DFT results

gaseous InH2(NHMe) (name: dihydrido(methylamido)indium) was studied in B2GP-PLYP-D3(BJ)//ωB97X-D3(BJ) (remark: not checked against measurements), where its vertical ionization energy equals 8.40 eV, its adiabatic ionization energy equals 7.84 eV, its adiabatic electron affinity equals 0.27 eV and its anion vertical detachment energy equals 1.00 eV. Within r²SCAN-D4//ωB97X-D3(BJ), gaseous Ir(CO)4 (name: tetracarbonyliridium) (remark: not checked against measurements) is found to have a vertical ionization energy of 7.51 eV, an adiabatic ionization energy of 7.20 eV, a vertical electron affinity of 2.07 eV, an adiabatic electron affinity of 3.05 eV and an anion vertical detachment energy of 3.79 eV. gaseous ZnEt(tBu) (name: (tert-butyl)(ethyl)zinc) was studied in ωB97M-V//ωB97X-D3(BJ), where its vertical ionization energy equals 8.18 eV. Within B2GP-PLYP-D3(BJ)//ωB97X-D3(BJ), gaseous Ru(PF3)2 (name: bis(trifluorophosphine)ruthenium) (remark: not checked against measurements; a ground state's spin is unsure) is found to have a vertical ionization energy of 7.89 eV, an adiabatic ionization energy of 7.22 eV and an adiabatic electron affinity of 2.20 eV. gaseous IrCp(C2H4)2 (name: (cyclopentadienyl)bis(ethylene)iridium) was studied in ωB97M-V//ωB97X-D3(BJ) (remark: not checked against measurements), where its vertical ionization energy equals 7.55 eV and its adiabatic ionization energy equals 6.98 eV. gaseous O2CH (name: the neutral radical of the formato ligand) was studied in PBE0-D3(BJ)//ωB97X-D3(BJ) (remark: not checked against measurements), where its vertical ionization energy equals 11.86 eV, its adiabatic ionization energy (the cation is rearranged) equals 7.65 eV, its vertical electron affinity equals 3.05 eV and its anion vertical detachment energy equals 3.64 eV. Within CCSD(T)//ωB97X-D3(BJ), gaseous TiF4 (name: titanium tetrafluoride) is found to have a vertical ionization energy of 15.54 eV. Within PBE0-D3(BJ)//ωB97X-D3(BJ), gaseous Hf(NCO)3 (name: tris(isocyanato)hafnium) (remark: not checked against measurements) is found to have a vertical ionization energy of 7.64 eV, an adiabatic ionization energy of 7.16 eV, a vertical electron affinity of 1.26 eV, an adiabatic electron affinity of 1.30 eV and an anion vertical detachment energy of 1.51 eV. Within ωB97M-V//ωB97X-D3(BJ), gaseous GeH3(SiH3) (name: (silyl)germane) is found to have a vertical ionization energy of 10.47 eV. gaseous SiHClI (name: chloroiodosilyl radical) was studied in r²SCAN-D4//ωB97X-D3(BJ) (remark: not checked against measurements), where its vertical ionization energy equals 8.54 eV, its vertical electron affinity equals 1.49 eV, its adiabatic electron affinity equals 2.39 eV and its anion vertical detachment energy equals 2.96 eV. Within ωB97M-V//ωB97X-D3(BJ), gaseous CuCp(NCMe) (name: (acetonitrile)(cyclopentadienyl)copper) (remark: not checked against measurements) is found to have a vertical ionization energy of 6.76 eV, an adiabatic ionization energy of 6.62 eV, an adiabatic electron affinity (the anion is rearranged) of 0.03 eV and an anion vertical detachment energy (the anion is rearranged) of 1.30 eV. gaseous AuCl(PH3) (name: chloro(phosphine)gold) was studied in PBE0-D3(BJ)//ωB97X-D3(BJ) (remark: not checked against measurements), where its vertical ionization energy equals 9.49 eV, its adiabatic ionization energy equals 9.40 eV and its vertical electron affinity equals 0.36 eV. Within r²SCAN-D4//ωB97X-D3(BJ), gaseous GaF2(NH2) (name: amidodifluorogallium) (remark: this method's mean absolute error is over its lab check's limit) is found to have a vertical ionization energy of 10.69 eV. gaseous Zr(SiCl3)Cl3 (name: trichloro(trichlorosilyl)zirconium) was studied in r²SCAN-D4//ωB97X-D3(BJ) (remark: not checked against measurements), where its vertical ionization energy equals 9.39 eV, its adiabatic ionization energy (the cation is rearranged) equals 8.66 eV, its vertical electron affinity equals 1.80 eV, its adiabatic electron affinity equals 2.34 eV and its anion vertical detachment energy equals 2.71 eV. gaseous MnS2 (name: manganese disulfide) was studied in CCSD(T)//ωB97X-D3(BJ) (remark: not checked against measurements), where its vertical ionization energy equals 9.22 eV, its adiabatic ionization energy (the cation is rearranged) equals 8.45 eV, its vertical electron affinity equals 3.16 eV, its adiabatic electron affinity equals 3.17 eV and its anion vertical detachment energy equals 3.19 eV. Within r²SCAN-D4//ωB97X-D3(BJ), gaseous SbS (name: antimony monosulfide) (remark: not checked against measurements) is found to have a vertical ionization energy of 7.81 eV, an adiabatic ionization energy of 7.82 eV, a vertical electron affinity of 1.68 eV, an adiabatic electron affinity of 1.85 eV and an anion vertical detachment energy of 1.87 eV.